Calculated properties

[PBE0-D3(BJ)//ωB97X-D3(BJ)] gas-phase dissociative ionization e⁻ + Mg(NEtMe)2 → Mg(NEtMe) + NEtMe⁺ (rearranged) + 2 e⁻ (remark: not checked against measurements): thermodynamic threshold (T = 0 K) = 8.06 eV
[r2SCAN-D4//ωB97X-D3(BJ)] the gas-phase dissociative electron attachment e⁻ + YCl2(NMe2) → YCl(NMe2) + Cl⁻ (remark: not checked against measurements): thermodynamic threshold (T = 0 K) = 1.83 eV
[B2GP-PLYP-D3(BJ)//ωB97X-D3(BJ)] gas-phase ion-pair formation e⁻ + Co(CO)(NO)(thf) → Co(CO)(thf)⁺ + NO⁻ + e⁻, thf: tetrahydrofuran (remark: not checked against measurements): thermodynamic threshold (T = 0 K) = 6.48 eV
[r2SCAN-D4//ωB97X-D3(BJ)] gas-phase ion-pair formation e⁻ + Y(OH)(OiPr)2 → Y(OiPr)2⁺ + OH⁻ + e⁻ (remark: not checked against measurements): thermodynamic threshold (T = 0 K) = 8.76 eV
[B2GP-PLYP-D3(BJ)//ωB97X-D3(BJ)] gas-phase dissociative ionization e⁻ + SbCl2(NEtMe) → SbCl(NEtMe)⁺ + Cl + 2 e⁻ (remark: not checked against measurements): thermodynamic threshold (T = 0 K) = 10.07 eV
[B2GP-PLYP-D3(BJ)//ωB97X-D3(BJ)] gas-phase dissociative ionization e⁻ + GaMe3(py) → GaMe2(py) + CH3⁺ + 2 e⁻, py: pyridine (remark: not checked against measurements): thermodynamic threshold (T = 0 K) = 12.90 eV
[CCSD(T)//ωB97X-D3(BJ)] gas-phase dissociative ionization e⁻ + YCl2(OtBu) → YCl2⁺ + OtBu + 2 e⁻ (remark: not checked against measurements): thermodynamic threshold (T = 0 K) = 11.95 eV
[PBE0-D3(BJ)//ωB97X-D3(BJ)] the gas-phase dissociative ionization e⁻ + SiH2(SMe) → SiH2 + SMe⁺ (rearranged) + 2 e⁻ (remark: not checked against measurements): thermodynamic threshold (T = 0 K) = 10.92 eV